DFT results

1. AgAlTe2 (I-42d), +1.6% biaxial strain in the (110) plane, other dimensions held: GGA-PBEsol (remark: doubtful) static k value 11
2. K3ClBr2 (P-3m1), at 1 GPa: GGA-PBEsol static k value 5
3. cubic double perovskite TaScBa2O6: GGA-PBEsol static k value 43
4. Cs2SiS3 (C2/m): GGA-PBEsol static k value 8
5. InLi2RbBr5Cl (P1): r²SCAN static k value 7
6. Be2Cd2S3Se (R3m): r²SCAN static k value 9
7. CdMgO2 (Pmmn): GGA-PBEsol static k value 20
8. rhombohedral perovskite lanthanum gallate, +3.6% uniaxial strain along [1-100]: GGA-PBEsol static k value 36; vs lab value: unstrained LaGaO3 (perovskite, Pnma): static permittivity 25 (298 K)
9. MgZnO2 (R-3m): LDA+U static k value 14
10. Ag2CaS2 (P-3m1): GGA-PBEsol (remark: doubtful) static k value 16
11. Pb2ScNaO6 (R3): GGA-PBEsol (remark: doubtful) static k value 16
12. Zn3MgS2Te2 (C2): r²SCAN static k value 9